DFT results

Formula	Symmetry	Method	Thermoelectric power of the undoped crystal at 900 K [uV/K]
MgZrN2	R-3m	r2SCAN + SOC	-391
SrCaMgAsP	Cmc21	r2SCAN + SOC	-350